r2SCAN+rVV10 run on In2 S2 Se1 Si1 (P-1, No. 2) finished: In phonon band center = 54 cm^-1, Si phonon band center = 376 cm^-1, Se phonon band center = 116 cm^-1, S phonon band center = 235 cm^-1
r²SCAN run on F1 S1 Sm1 (P4/nmm, No. 129) finished: vibrational Helmholtz free energy at 50 K = 40 meV/atom, vibrational Helmholtz free energy at 100 K = 37 meV/atom, vibrational Helmholtz free energy at 200 K = 23 meV/atom, vibrational Helmholtz free energy at 298 K = -1 meV/atom, vibrational Helmholtz free energy at 600 K = -116 meV/atom, vibrational Helmholtz free energy at 1000 K = -327 meV/atom